formula	symmetry	case	method	remark	result
Zr2FePt9	P4/mmm, tetragonal	-	PBEsol	not the ground state	lattice constant a 3.962 Å; lattice constant c 11.81 Å
Mg2ScZn	P4mm, tetragonal	aluminum substitutional on zinc, substituted fraction x = 1/8	BEEF-vdW	-	density of states within about 0.4 eV of the Fermi level 0.703 states/eV per atom
Cu2Al5	R-3m	neutral Al vacancy (next to 9 Al and 3 Cu), 49-atom cell	HSE06	-	density of states within about 0.4 eV of the Fermi level 0.288 states/eV per atom
Ba2PtInO6	Fm-3m	neutral B interstitial, 30-atom cell, from the pure elements	LDA	doubtful: it includes the strain energy of another functional's geometry	formation energy -1.30 eV
LiVTiSe4	Cm, monoclinic	(010) surface plane, film 8.7 angstroms in thickness	HSE06	doubtful	largest spin moment on one atom 2.240 μB
Ta3B2	P4/mbm, tetragonal	oxygen substitutional on boron, substituted fraction x = 1/12	MACE-MPA-0 (machine-learned potential)	-	substitution energy 0.91 eV
Co2HfCSi	Cmcm	neutral O interstitial, 30-atom cell	PBEsol	-	density of states within about 0.4 eV of the Fermi level 0.681 states/eV per atom
TaMo2Si6	C2/m	-	r2SCAN	-	volume 13.8 Å³/atom
ScCuGe	P-62m	(10-10) surface, 16.7 Å film	HISS	-	computed band gap 0.00 eV
V3CrPt12	Im-3m	-	PBEsol	-	bulk modulus 272 GPa
Hf3S5Te	P3m1, trigonal	antimony substitutional on tellurium, substituted fraction x = 1/4	r²SCAN+D3(BJ)	-	substitution energy 1.33 eV
BaSrCd2Hg2	Imm2, orthorhombic	-	r2SCAN	-	formation energy -0.39 eV/atom